Cu2ZnInSe4 (I-42m) | DFT-r2SCAN (remark: metallic, and in good metals electrons carry most of the heat) | ratio of bulk modulus to shear modulus 3.05 | v_l 4.08 km/s | transverse acoustic velocity 1.95 km/s | average elastic wave velocity v_m 2.19 km/s | Debye characteristic temperature 230 K | κ_L,min 0.55 W m⁻¹ K⁻¹